Computed values

chalcopyrite AgAlSe2 in I-42d, +0.5% biaxial strain in the (001) plane | AM05 | E_strain: 0.205 meV/atom | avg. in-plane stress (+ = tension): 0.277 GPa